1. Ga₈BiAs₇ (F4̄3m, No. 216): r²SCAN rms atomic displacement of gallium per Cartesian direction at 0 K 0.044 Å, rms atomic displacement of bismuth per Cartesian direction at 0 K 0.034 Å, rms atomic displacement of arsenic per Cartesian direction at 0 K 0.041 Å
2. corundum-type Mg4Ta2O9 (P-3c1): r²SCAN rms atomic displacement of magnesium per Cartesian direction at 0 K 0.050 Å, rms atomic displacement of tantalum per Cartesian direction at 0 K 0.027 Å, rms atomic displacement of oxygen per Cartesian direction at 0 K 0.052 Å